Calculated properties

At the DFT-r2SCAN level, the lithium yttrium chloride LiYCl4 (space group No. 88) shows a formation energy from the elements of -2.43 eV/atom.
At the DFT-r2SCAN level, the rubidium neptunium iridium oxide Rb2NpIr3O12 (space group No. 166) shows a formation energy from the elements of -1.52 eV/atom.